Calculated properties

1. Ti5Sn3 (P63/mcm), K substituting for Ti (15-fold site), 1 in 20: r2SCAN meta-GGA substitutional energy 3.0 eV
2. In4Ga3N7 (Cm), S substituting for N (site 6 of 7), 1 in 21: HSE06 hybrid DFT substitutional energy 0.5 eV
3. rhombohedral dititanium trisulfide (Ti₂S₃) (R-3), point defect P_S, 1 in every 18 substituted: HSE06 hybrid DFT substitutional energy 1.2 eV
4. cubic Ti₃Sn (Pm-3m), point defect Ba_Ti, 1 in every 24 substituted: HSE06 hybrid DFT substitutional energy 3.4 eV